InMoS2 in P63/mmc by r2SCAN+rVV10 -> In 5s PDOS per atom integrated over occupied states 1.4, centre of gravity of the occupied In 5s states with respect to the Fermi energy -4.70 eV, In 5p PDOS per atom integrated over occupied states 1.6, centre of gravity of the occupied In 5p states with respect to the Fermi energy -4.01 eV, Mo 4d PDOS per atom integrated over occupied states 5.1, centre of gravity of the occupied Mo 4d states with respect to the Fermi energy -4.54 eV
BaNiGa6 in P4/mmm by DFT-r2SCAN -> Ga 4p PDOS per atom integrated over occupied states 2.2, centre of gravity of the occupied Ga 4p states with respect to the Fermi energy -3.41 eV
tetragonal Fr3Sn2Br7 in I4/mmm by r2SCAN+rVV10 -> Sn 5s PDOS per atom integrated over occupied states 1.9, band center ε_5s − E_VBM of occupied Sn states -6.14 eV, Sn 5p PDOS per atom integrated over occupied states 1.6, Br 4p PDOS per atom integrated over occupied states 5.5, band center ε_4p − E_VBM of occupied Br states -3.41 eV
monoclinic C12H8CdCl2N2 in C2/c by r2SCAN+rVV10 -> N 2p PDOS per atom integrated over occupied states 3.6, band center ε_2p − E_VBM of occupied N states -4.06 eV, H 1s PDOS per atom integrated over occupied states 0.7, band center ε_1s − E_VBM of occupied H states -5.65 eV, Cd 4d PDOS per atom integrated over occupied states 10, band center ε_4d − E_VBM of occupied Cd states -6.32 eV